DFT results

transition-state theory on ωB97M-V//r2SCAN+rVV10 predicts that bis(ethylcyclopentadienyl)ruthenium adsorbed on a full inhibitor layer of (3-aminopropyl)triethoxysilane (bound by APTES + H* → SiC7H18NO2* + C2H6O; 1.4 per nm²) on a-SiO₂ (4.1 OH/nm²) (surface cell area 1.45 nm², p = 10 Pa) (remark: not checked against measurements; one patch of a glass that a learned potential made; the slab has a lower form; with estimated vibrations) has a log10 θ_eq of the intact molecule at 250 °C, neglecting reactions of -5.7.